formula	space group	functional	result
Zr8CO3	C2/m	PBEsol	density 6.84 g/cm³; energy above competing phases 84 meV/atom; states at Fermi level 0.74 per eV per atom
CaSi<sub>4</sub>O<sub>9</sub>	P-6c2, No. 188	r2SCAN	density 3.03 g/cm³; energy above competing phases 82 meV/atom; cohesive energy 6.31 eV/atom
Sr2Mg(BO3)2	C2/m	r²SCAN+rVV10	density 4.29 g/cm³; energy above competing phases -35 meV/atom; cohesive energy 6.33 eV/atom
CaAs<sub>2</sub>P	P-1, No. 2	r2SCAN	density 4.09 g/cm³; energy above competing phases 5 meV/atom; cohesive energy 3.50 eV/atom; states at Fermi level 0.01 per eV per atom